Task: estimate the ωB97X-D3(BJ) result for gaseous Si(NCO)3 (name: tris(isocyanato)silicon).
Answer: vibrational zero-point energy 1.160 eV

Q: What does a collision-limit estimate on CCSD(T)//PBE0-D3(BJ) give for the gas-phase reaction MoO2(acac)2 → MoO2(acac) + acac (acac: acetylacetonato) (remark: not checked against measurements)?
A: The upper-limit estimate of log10(k_∞ / s⁻¹) at T = 200 °C is -14.1, the upper-limit estimate of log10(k_∞ / s⁻¹) at T = 300 °C is -7.9 and the upper-limit estimate of log10(k_∞ / s⁻¹) at T = 400 °C is -3.6.

Q: What does DFT (r2SCAN) give for Se_Si at the (111) CTB in SiC (F-43m) (rotation-type twin, total supercell charge 0) (remark: not checked against measurements; a lower structure may be missing)?
A: The segregation energy at the site closest to the fault plane (negative = bound) is 0.173 eV, the E_seg at the most stable site near the fault, negative for binding is -0.112 eV and the Δγ per 1% of sites (dilute random solution estimate) is 3.1 mJ/m².

Q: What does DD-r2SCAN give for a H–Al defect pair (H_i–Al_Hf) in monoclinic HfO2 (P21/c) (N↑ − N↓ equivalent to 1 μB at q = -1 and 0 μB at q = -2, higher-lying local minimum at q = -1) (remark: one charge is never the lowest (negative U); it has rearranged away from the named sites; one vibration describes it poorly; such barriers missed their lab check, and real ones can be far lower)?
A: The classical barrier to electron trapping by the defect in charge state -1, from configuration-coordinate curves is 0.35 eV and the Marcus barrier for electron capture in charge state -1 is 0.28 eV.

Task: estimate the HSE06 on r2SCAN geometries result for a Zn atom (neighbours O at 1.89, 1.92, 2.02 and 2.16 Å; nearest metal Zn at 2.66 Å; 2.46 Å from the defect) at an O vacancy (charge +1; the missing O was bonded to 1 In and 2 Zn; nearest metals In at 1.4 Å, Zn at 2.5 Å, Zn at 2.8 Å, In at 3.0 Å and Zn at 3.2 Å) in amorphous InGaZnO_x (In/Ga/Zn molar ratio 2/1/3) (remark: a learned potential made the glass; this form is never the stable one in HSE06).
Answer: s contribution to the local spin moment in the PAW sphere -0.001 electrons, atomic p spin population (PAW sphere) 0.000 electrons and d-orbital spin population in the atom's PAW sphere 0.005 electrons

Task: estimate the transition-state theory on ωB97M-V//r2SCAN+rVV10 result for the reaction O-[C4H12NSi]* + MoCp2H2 → O-MoH(C5H5)2* + [C4H12NSi]H (MoCp2H2 = bis(cyclopentadienyl)dihydridomolybdenum) at a full inhibitor layer of bis(dimethylamino)dimethylsilane (bound by SiMe2(NMe2)2 + H* → SiC4H12N* + C2H7N; 2.1 per nm²), less one molecule per cell, on a-SiO2 slab with 4.1 surface OH per nm² (1.45 nm² periodic slab, gas held at 10 Pa) (remark: not checked against measurements; an unconfirmed saddle; one patch of a glass that a learned potential made; the reference layer relaxed to a lower form; the slab has a lower form; with estimated vibrations).
Answer: log10(k/s⁻¹) from the adsorbed state at 250 °C -17.1

Task: estimate the PBE0-D3(BJ)/SMD//B3LYP-D4 result for the aqueous cleavage of the Si-O bond of Si(CH2Cl)(OH)2-OSiH3 (a cluster model of a low-k film or a silane's monolayer) by HF (explicit solvation by 3 further H2O, 1 mol dm⁻³ etchant, by an associative mechanism) (remark: this method missed its lab check).
Answer: activation free energy at 25 °C (largest rise from the reactants or any earlier minimum) 55.7 kJ mol⁻¹ and log10 of the per-bond transition state theory rate in s⁻¹ at 25 °C in 1 M etchant 3.0

Task: estimate the DFT (r2SCAN) result for an O atom (bonded to 2 Ga and 1 Zn; 3.44 Å from the defect) at interstitial H (charge +1; as a hydroxyl; nearest metals Ga at 2.4 Å, Ga at 2.4 Å, Ga at 2.9 Å, Ga at 3.1 Å and Ga at 3.7 Å) in amorphous Ga-Zn-O with Ga:Zn = 1:1 (remark: not checked against measurements; a learned potential made the glass; without the cell's charged background, about 0.2 eV higher per unit of positive charge; with the core hole its sign may differ).
Answer: initial-state O 1s core-level binding energy shift relative to the O average in the defect-free film -0.12 eV and change in the atom's initial-state O 1s binding energy on introducing the defect 0.05 eV

Q: What does r2SCAN+rVV10 give for 1,3-dimethylimidazol-2-ylidene adsorbed on Si0.5Ge0.5(100)-(2×1), with one H on each dimer atom (coverage 0.82 per nm², intact) (remark: one random arrangement of the alloy; at best metastable, as a reacted form is lower in r2SCAN+rVV10; a bond of the surface opens)?
A: The sum of the net atomic Bader charges over the adsorbate is -0.04 e and the vacuum level shift upon adsorption is -1.66 eV.

Task: estimate the r2SCAN molecular dynamics result for the Al primary knock-on atom (PKA) in AlN (P63mc) (WZ, 4 bonds to N, 192-atom cell, 0 K, knock-on ≈3° off [11-20], 33° from head-on with a bonded atom, impact parameter b = 0.2 Å to Al 3.1 Å ahead).
Answer: peak kinetic energy of any non-PKA atom (11.9 eV recoil) 2.8 eV, peak kinetic energy of any non-PKA atom (14.3 eV recoil) 3.4 eV, peak kinetic energy of any non-PKA atom (17.2 eV recoil) 4.0 eV, peak kinetic energy of any non-PKA atom (20.6 eV recoil) 4.7 eV, peak kinetic energy of any non-PKA atom (24.8 eV recoil) 5.6 eV and peak kinetic energy of any non-PKA atom (29.7 eV recoil) 6.4 eV

Q: What does HISS give for a Si dangling bond (backed by two C and one N) near the interface of nitrided SiO2 on 4H-SiC(11-20) (0.6 Å into the 4H-SiC from interface 1, total charge 0, reaction: Si• + H2 → Si-H + H) (remark: one path at one site in one model; the same calculation in HSE06 missed its lab check)?
A: The E_a (forward) is 0.55 eV, the reverse reaction barrier is 0.07 eV and the reaction energy, ΔE is 0.48 eV.

Q: What does ωB97X-D3(BJ) give for the reactant complex of the gas-phase ligand exchange MoO2Br2 + AlH(CH3)2 → MoH(O)2Br + Al(CH3)2Br (singlet)?
A: The d(Al–Br) for the bond formed by the reaction is 3.93 angstrom and the Al–Br Mayer BO (bond made in the reaction) is 0.00.

Task: estimate the ωB97X-D3(BJ) result for gaseous CuCl(py) (name: chloro(pyridine)copper).
Answer: Cu-Cl internuclear distance 2.092 angstrom, Cu-N internuclear distance 1.923 angstrom and angle Cl-Cu-N 180 deg

Task: estimate the transition-state theory on rev-vdW-DF2//r2SCAN+rVV10 result for MoO2Cl2 adsorbed on a full inhibitor layer of trimethoxy(propyl)silane (bound by Si(nPr)(OMe)3 → SiC6H15O3* + ½ H2; 1.8 per nm²), less one molecule per cell, on bare Pt(111) (1.67 nm² cell, gas at 10 Pa) (remark: not checked against measurements; with estimated vibrations).
Answer: log10 of the equilibrium fractional coverage by the intact molecule at 400 °C, ignoring reactions -2.5

Task: estimate the HISS result for a substitutional Rh atom (Rh_Ge) in Ge (μ_tot(q = 0) = 1 μB, μ_tot(q = -1) = 0 μB) (remark: from an extrapolated curve; such barriers missed their lab check, and real ones can be far lower).
Answer: classical barrier to hole trapping by the defect in charge state -1, from configuration-coordinate curves 0.22 eV

Q: What does DFT-PBEsol give for interstitial C in HfSiO4 (I41/amd) (in the lowest form on its migration path) (remark: a rival form or path lies close; not checked against measurements)?
A: The defect relaxation volume in charge state -2 at E_F = E_VBM is 9.9 Å³ and the V_rel (q = -2, E_F = CBM) is 2.6 Å³.

Q: What does r2SCAN+rVV10 give for m-Hf0.5Zr0.5O2 (space group P21/c) with substitutional Y at 12.5% and Ti at 6.25% of cation sites plus charge-compensating vacancies at 3.12% of O sites (zero stress, one Hf13Zr13Y4Ti2O62 special quasirandom structure (SQS))?
A: The average low-frequency dielectric constant at constant strain is 19.3, the smallest principal value of ε_r^S (static) is 15.5, the intermediate principal clamped static permittivity ε^S is 19.9 and the largest principal low-frequency dielectric constant, clamped (fixed strain) is 22.4.

Q: What does a collision-limit estimate on CCSD(T)//PBE0-D3(BJ) give for the gas-phase reaction Cu(nacnac)(C2Me2) → Cu(nacnac) + butyne (C2Me2: 2-butyne, butyne: 2-butyne, nacnac: N,N'-dimethyl-2,4-pentanediiminato) (remark: not checked against measurements)?
A: The upper-limit estimate of log10(k_∞ / s⁻¹) at T = 200 °C is 5.2, the upper-limit estimate of log10(k_∞ / s⁻¹) at T = 300 °C is 7.6 and the upper-limit estimate of log10(k_∞ / s⁻¹) at T = 400 °C is 9.2.

Q: What does DFT-PBEsol give for a lone nitrogen adatom on monolayer MoS2 (remark: the same calculation in r2SCAN+rVV10 missed its lab check on barriers; the adatom is metastable, as it's lower once it enters or rearranges the surface)?
A: The lowest-barrier direction's hop activation energy is 0.823 eV.

Q: What does PBE0-D3(BJ)//ωB97X-D3(BJ) give for the gas-phase dissociative ionization e⁻ + BCl2(OMe) → BCl2⁺ + OCH3 + 2 e⁻ (remark: not checked against measurements)?
A: The thermodynamic threshold energy at 0 K is 13.01 eV.

Q: What does RPBE//rev-vdW-DF2 give for the dissociation of adsorbed HCHO into adsorbed HCO and H on Ni/Si-terminated NiSi(010) (b < a < c setting)?
A: The activation barrier relative to the adsorbed reactant is 0.99 eV and the TS energy vs. gas-phase reactant is -0.71 eV.

Task: estimate the DFT (r2SCAN) result for C on Si's site next to Hf on Si's site in β-Si3N4 (P63/m) (charge -3, C1 symmetry, local vibrational mode: the highest of 2 found about its light atoms, mainly a stretch of N-C) (remark: the defect has a further local mode, which wasn't calculated).
Answer: harmonic frequency 1238 1/cm, harmonic frequency with ¹³C substituted for ¹²C at the defect C atom 1209 1/cm and harmonic frequency ω with nitrogen-15 substituted for one nitrogen-14 atom at a distance of 1.38 Å from the defect's carbon 1225 1/cm

Q: What does r2SCAN+rVV10 give for the reaction Ru(acac)2(CO)2 → C12H13O6Ru* + H* (by C-H scission; Ru(acac)2(CO)2 = bis(acetylacetonato)dicarbonylruthenium) on clean (110) facet of W (1.48 nm² periodic slab model) (remark: not checked against measurements)?
A: The energy of the adsorbed products relative to the separated reactants is -5.39 eV.

Task: estimate the PBEsol ΔSCF on HSE06 geometries result for a Si atom (bonded to 3 Si at 2.38 to 2.40 Å; 0.0 Å from the defect's centre; 0.6 Å into the Si from the interface) at a Si dangling bond (backed by three Si) (charge -1; 0.6 Å into the Si from the interface) in a stack of SiO2 on Si(001) (model 3) (remark: atoms' shifts narrowly missed their lab check; one small model of the interface; the frozen core made Si's shifts 12% too large in test molecules).
Answer: Si 2p CLS vs. the same atom with the defect absent -1.29 eV, Si 2p initial-state shift referenced to the same atom without the defect -1.00 eV and Si 2p ΔBE, final-state part (with defect minus without, same atom) -0.29 eV